SnZnSe₂ (tin zinc selenide) (space group R3m); HSE03; calculated smallest direct gap: 0.745 eV
Be-Mg-Ga compound Be₉MgGa₂ (space group P-62m); PBEsol; formation energy: 0.3 eV/atom
scheelite SrWO4 (space group I41/a); PBEsol; volume: 14 Å³/atom
PtNiGe₂ (platinum nickel germanide) (space group P2₁/m), (010) surface, 5.4 Å thick film; PBE; density of states within about 0.2 eV of the Fermi level: 0.526 states/eV per atom